- 6H-silicon carbide(11-20) slab (P63mc), against: water: HSE06, as a correction to r²SCAN+rVV10 ionisation energy by HSE06 6.52 eV, electron affinity by HSE06 3.60 eV; vs experiment: SiC (6H, P63mc): electron affinity 3.7 eV (300 K); SiC (cubic, F-43m): ionisation energy 7 eV (photoemission threshold)
- monoclinic BaCu2TiS4(010) slab (P21/c): HSE06, as a correction to r²SCAN+rVV10 ionisation energy by HSE06 4.94 eV, electron affinity by HSE06 at the most stable face 2.50 eV